First-principles data

formula & space group & system & theory & remark & surface energy per unit area [J/m²] \\
\hline
cubic CuGaGe (110) surface & F-43m & 10.2-Å-thick slab & PBEsol+D3 & doubtful: it includes the strain energy of another functional's geometry & 1.3 \\